formula	space group	functional	remark	result
Sc2AuAl3	R-3m	r2SCAN	metallic, and in good metals electrons carry most of the heat	Wiedemann–Franz electronic thermal conductivity at 300 K 38 W/(m K); B/G ratio 1.50; speed of longitudinal sound waves 5.98 km s⁻¹; v_t 3.56 km s⁻¹; mean sound velocity v_m 3.94 km s⁻¹; Θ_D 448 K; amorphous limit of the lattice thermal conductivity 1.1 W/(m K)
Zr2NiAs2	P63/mmc	r2SCAN	metallic, and in good metals electrons carry most of the heat	Wiedemann–Franz electronic thermal conductivity at 300 K 18 W/(m K); B/G ratio 2.00; speed of longitudinal sound waves 5.75 km s⁻¹; v_t 3.15 km s⁻¹; mean sound velocity v_m 3.51 km s⁻¹; Θ_D 402 K; amorphous limit of the lattice thermal conductivity 0.99 W/(m K)
Rh2TaGa	I4/mmm	r2SCAN	metallic, and in good metals electrons carry most of the heat	Wiedemann–Franz electronic thermal conductivity at 300 K 22 W/(m K); B/G ratio 2.90; speed of longitudinal sound waves 5.24 km s⁻¹; v_t 2.55 km s⁻¹; mean sound velocity v_m 2.86 km s⁻¹; Θ_D 348 K; amorphous limit of the lattice thermal conductivity 0.96 W/(m K)
TiNb3B4	Pmm2	r2SCAN	metallic, and in good metals electrons carry most of the heat	Wiedemann–Franz electronic thermal conductivity at 300 K 50 W/(m K); B/G ratio 1.26; speed of longitudinal sound waves 8.82 km s⁻¹; v_t 5.48 km s⁻¹; mean sound velocity v_m 6.04 km s⁻¹; Θ_D 803 K; amorphous limit of the lattice thermal conductivity 2.2 W/(m K)
ScPt2In	P6_3/mmc	r2SCAN	metallic, and in good metals electrons carry most of the heat	Wiedemann–Franz electronic thermal conductivity at 300 K 31 W/(m K); B/G ratio 5.17; speed of longitudinal sound waves 3.91 km s⁻¹; v_t 1.53 km s⁻¹; mean sound velocity v_m 1.74 km s⁻¹; Θ_D 195 K; amorphous limit of the lattice thermal conductivity 0.55 W/(m K)
SrHfP2	R-3m	r2SCAN	metallic, and in good metals electrons carry most of the heat	PBEsol Wiedemann-Franz electronic thermal conductivity κ_el at 300 K 23 W/(m K); B/G ratio 1.45; speed of longitudinal sound waves 5.16 km s⁻¹; v_t 3.09 km s⁻¹; mean sound velocity v_m 3.42 km s⁻¹; Θ_D 360 K; amorphous limit of the lattice thermal conductivity 0.79 W/(m K)
Y3NiAl3Ge2	P-62m	r2SCAN	metallic, and in good metals electrons carry most of the heat	Wiedemann–Franz electronic thermal conductivity at 300 K 16 W/(m K); B/G ratio 1.49; speed of longitudinal sound waves 5.77 km s⁻¹; v_t 3.43 km s⁻¹; mean sound velocity v_m 3.80 km s⁻¹; Θ_D 422 K; amorphous limit of the lattice thermal conductivity 0.98 W/(m K)
Nb2Al3	Fdd2	r2SCAN	metallic, and in good metals electrons carry most of the heat	Wiedemann–Franz electronic thermal conductivity at 300 K 12 W/(m K); B/G ratio 1.72; speed of longitudinal sound waves 6.98 km s⁻¹; v_t 3.99 km s⁻¹; mean sound velocity v_m 4.44 km s⁻¹; Θ_D 522 K; amorphous limit of the lattice thermal conductivity 1.3 W/(m K)
Y5Zr3N8	R-3m	r2SCAN	metallic, and in good metals electrons carry most of the heat	Wiedemann–Franz electronic thermal conductivity at 300 K 49 W/(m K); B/G ratio 1.37; speed of longitudinal sound waves 7.93 km s⁻¹; v_t 4.82 km s⁻¹; mean sound velocity v_m 5.32 km s⁻¹; Θ_D 666 K; amorphous limit of the lattice thermal conductivity 1.7 W/(m K)
SrGe2	P-3m1	r2SCAN	metallic, and in good metals electrons carry most of the heat	Wiedemann–Franz electronic thermal conductivity at 300 K 13 W/(m K); B/G ratio 1.57; speed of longitudinal sound waves 4.36 km s⁻¹; v_t 2.56 km s⁻¹; mean sound velocity v_m 2.84 km s⁻¹; Θ_D 287 K; amorphous limit of the lattice thermal conductivity 0.61 W/(m K)
MoPt	Pmma	r2SCAN	metallic, and in good metals electrons carry most of the heat	Wiedemann–Franz electronic thermal conductivity at 300 K 41 W/(m K); B/G ratio 1.98; speed of longitudinal sound waves 5.57 km s⁻¹; v_t 3.06 km s⁻¹; mean sound velocity v_m 3.41 km s⁻¹; Θ_D 411 K; amorphous limit of the lattice thermal conductivity 1.1 W/(m K)
V2Mo3	R-3m	r2SCAN	metallic, and in good metals electrons carry most of the heat	Wiedemann–Franz electronic thermal conductivity at 300 K 99 W/(m K); B/G ratio 2.67; speed of longitudinal sound waves 6.41 km s⁻¹; v_t 3.21 km s⁻¹; mean sound velocity v_m 3.60 km s⁻¹; Θ_D 438 K; amorphous limit of the lattice thermal conductivity 1.2 W/(m K)
CaNbIr2Al	I-4m2	r2SCAN	metallic, and in good metals electrons carry most of the heat	Wiedemann–Franz electronic thermal conductivity at 300 K 14 W/(m K); B/G ratio 4.03; speed of longitudinal sound waves 4.54 km s⁻¹; v_t 1.96 km s⁻¹; mean sound velocity v_m 2.21 km s⁻¹; Θ_D 246 K; amorphous limit of the lattice thermal conductivity 0.65 W/(m K)
PdZn3	I4/mmm	r2SCAN	metallic, and in good metals electrons carry most of the heat	Wiedemann–Franz electronic thermal conductivity at 300 K 81 W/(m K); B/G ratio 2.94; speed of longitudinal sound waves 4.61 km s⁻¹; v_t 2.23 km s⁻¹; mean sound velocity v_m 2.50 km s⁻¹; Θ_D 310 K; amorphous limit of the lattice thermal conductivity 0.87 W/(m K)
RuRh3Ga4	P4/mmm	r2SCAN	metallic, and in good metals electrons carry most of the heat	Wiedemann–Franz electronic thermal conductivity at 300 K 72 W/(m K); B/G ratio 2.25; speed of longitudinal sound waves 5.69 km s⁻¹; v_t 3.01 km s⁻¹; mean sound velocity v_m 3.36 km s⁻¹; Θ_D 420 K; amorphous limit of the lattice thermal conductivity 1.1 W/(m K)
Hf3TiIn2C2	P3m1	r2SCAN	metallic, and in good metals electrons carry most of the heat	Wiedemann–Franz electronic thermal conductivity at 300 K 58 W/(m K); B/G ratio 1.35; speed of longitudinal sound waves 5.16 km s⁻¹; v_t 3.15 km s⁻¹; mean sound velocity v_m 3.48 km s⁻¹; Θ_D 403 K; amorphous limit of the lattice thermal conductivity 0.96 W/(m K)